| compound | symmetry | theory | net magnetic moment [μB per atom] |
|---|---|---|---|
| rhombohedral B4C | R-3m | r²SCAN+rVV10 | 0.0 |